Computed values

Q: What does HSE06 hybrid DFT give for a neutral Zr vacancy in ZrNbB2 (space group Amm2) (28-atom cell, from the pure elements) (remark: doubtful: it includes the strain energy of another functional's geometry)?
A: The defect formation energy is 5.80 eV.

Task: estimate the optB86b-vdW result for a neutral N antisite on the C site (site 1 of 2) in orthorhombic Zr<sub>5</sub>C<sub>4</sub>N (space group #71) (30-atom cell, from the pure elements) (remark: doubtful: it includes the strain energy of another functional's geometry).
Answer: defect formation energy -2.13 eV

Q: What does DFT (PBEsol) give for a neutral Au vacancy in SbAuF6 (space group P-1) (32-atom cell, from the pure elements)?
A: The defect formation energy is -0.97 eV.

Task: estimate the DFT (PBEsol) result for a neutral Si-on-Ru antisite (site 3 of 5) in Ru4Ge3Si3 (space group C2) (40-atom cell, from the pure elements).
Answer: defect formation energy 3.29 eV

Task: estimate the DFT-LDA result for a neutral Ti antisite on the Te site (site 6 of 7) in trigonal Zr<sub>3</sub>TiSeTe<sub>7</sub> (space group #156) (36-atom cell, from the pure elements) (remark: doubtful: it includes the strain energy of another functional's geometry).
Answer: defect formation energy 3.66 eV

Task: estimate the LAK result for neutral Ar in an interstitial position in trigonal RbFeO<sub>6</sub>I (space group #149) (27-atom cell, from the pure elements) (remark: doubtful: it includes the strain energy of another functional's geometry).
Answer: defect formation energy 1.12 eV

Task: estimate the HSE06 hybrid DFT result for a neutral La vacancy (14-fold site) in La6CoZn2 (space group P-62m) (27-atom cell, from the pure elements) (remark: doubtful: it includes the strain energy of another functional's geometry).
Answer: defect formation energy 1.19 eV

Task: estimate the HSE06 hybrid DFT result for a neutral Rh antisite on the Sn site (7-fold site) in cubic Rh<sub>3</sub>Sn<sub>7</sub> intermetallic (space group #229) (40-atom cell, Rh-rich) (remark: doubtful: it includes the strain energy of another functional's geometry).
Answer: defect formation energy -0.83 eV

Task: estimate the MACE-MPA-0+D3(BJ) (machine-learned potential) result for a neutral Sb antisite on the Ga site (site 4 of 7) in monoclinic Ga<sub>7</sub>As<sub>3</sub>Sb<sub>4</sub> (space group #8) (42-atom cell, from the pure elements).
Answer: defect formation energy 1.21 eV

Q: What does SevenNet-l3i5 (machine-learned potential) give for a neutral Fe antisite on the Ta site in cubic TaMoFe<sub>4</sub> intermetallic (space group #216) (24-atom cell, from the pure elements)?
A: The defect formation energy is 1.29 eV.

Q: What does DFT (PBEsol) give for a neutral V vacancy in Ta4VN5 (space group P-6m2) (40-atom cell, from the pure elements)?
A: The defect formation energy is 4.22 eV.

Task: estimate the PET-MAD-S 1.6 (machine-learned potential) result for the neutral Cu vacancy (site 3 of 3) in monoclinic TiCu<sub>7</sub>Al<sub>5</sub> intermetallic (space group #5) (26-atom cell, from the pure elements).
Answer: defect formation energy 1.22 eV